O vacancy with added H and OH near the interface of GeO2 on Ge(001), in the amorphous GeO2, 0.4 Å away from interface 1 by HSE06 (remark: one site in one model; shallow levels aren't counted; a lower structure may be missing) -> stable charge across the gap of Ge 0.00 e